First-principles data

trigonal Rb3ClBr2 (P-3m1) | WC | calculated smallest direct gap 4.292 eV